DFT results

rhombohedral AgLi in #166, (10-10) surface, d_slab = 6.8 Å | GGA-PBE | density of states within about 0.2 eV of the Fermi energy: 0.339 states/eV per atom
monoclinic ordered Hf0.5Ti0.5O2 in #7, neutral missing titanium atom, 24-atom supercell, elemental reference states | SevenNet-0 (machine-learned potential) (remark: doubtful: it relaxed to a cell whose proportions differ from the given one's by over 8%) | E_form: 14.9 eV
CrB-type BaPb, (001) surface, d_slab = 9.6 Å | GGA-PBEsol | density of states within about 0.2 eV of the Fermi energy: 0.942 states/eV per atom
rhombohedral C5TaTi4 in #166, nitrogen substitutional on carbon (site 2 of 3), 6.67% N substitution | r²SCAN+rVV10 | density of states within about 0.4 eV of the Fermi energy: 0.222 states/eV per atom
high-temperature tetragonal NbO5P, vanadium substitutional on phosphorus, site fraction 1/4 | GGA-PBE | calculated width of the largest electronic gap close to EF: 2.541 eV | calculated E_LUMO − E_HOMO: 2.541 eV
Ir2P, (111) film, about 10 Å thick, with Rh for the outermost Ir | optB88-vdW | work function: 4.9 eV
Ga6S2SeTe3, sheet | GGA-PBE | mean NN distance: 2.481 Å | thickness between the outermost atoms: 5.203 Å | a-axis length: 3.933 Å | b: 23.00 Å | average distance from Se to its 3 nearest neighbors: 2.518 Å | average distance from S to its 3 nearest neighbors: 2.414 Å
orthorhombic ordered Ge0.5Si0.5O2 in #20, neutral missing silicon atom, 24-atom supercell | HSE06@PBE | calculated E_LUMO − E_HOMO: 2.759 eV | M_tot per cell: 4 μ_B | maximum local spin moment: 0.594 μ_B
BiSbS3, sheet | LAK | conduction band minimum below the vacuum level: 4.8 eV
tetragonal Al2NP in #115, (100) surface, d_slab = 8.9 Å | GGA-PBE | ionization potential: 4.8 eV
rhombohedral ordered InP0.5Sb0.5 in #160, (11-20) surface, d_slab = 8.8 Å | GGA-PBE | calculated direct gap Eg,dir: 1.017 eV
ZrSn2GeO8 in I-4 | revPBE | mh* (harmonic average over directions): 2.939 mₑ
orthorhombic ordered Hf0.5Ti0.5Si2 in #38 | RPBE | density of states within about 0.2 eV of the Fermi energy: 0.225 states/eV per atom
trigonal PtS6Sn2 in #164, nitrogen substitutional on sulfur (site 1 of 3), site fraction 1/24 | HSE06@PBE (remark: doubtful) | M_tot per cell: 1 μ_B
orthorhombic Ag2Se in #63, (100) surface, d_slab = 9.2 Å | GGA-PBE | conduction band minimum below the vacuum level: 4.1 eV
KLiTa2O6 in R3 | HSE06@PBE | calculated energy band gap: 4.8 eV
CdZn2Se3 in P3m1, (11-20) surface, 8.1 Å film | LDA | conduction band minimum below the vacuum level: 4.2 eV
InAl2N3 in Cm, C substituting for N (site 2 of 6), 1 in 18 | r²SCAN | M_tot per cell: 1 μ_B | maximum local spin moment: 0.342 μ_B
trigonal ordered GaTe0.25Se0.5S0.25 in #156 | rVV10 | calculated E_LUMO − E_HOMO: 0.177 eV
trigonal N4NbTa2V in #156 | GGA-PBEsol | E_f: -1.2 eV/atom
Nb6AlIr in Pm-3 | PW91 | atomic volume: 18 Å³ per atom
rhombohedral BeS2Zn in #160, (11-20) surface, d_slab = 3.6 Å | GGA-PBEsol | surface energy σ: 0.4 J/m2
Cd2ZnSeTe2 in P3m1, S substituting for Se, 1 in 4 | B3LYP | calculated width of the largest electronic gap close to EF: 1.558 eV | calculated E_LUMO − E_HOMO: 1.558 eV
trigonal Al3O6Sc in #164, neutral scandium-on-aluminum antisite (5-fold site), 40-atom supercell | B3LYP | calculated width of the largest electronic gap close to EF: 6.342 eV | calculated E_LUMO − E_HOMO: 6.342 eV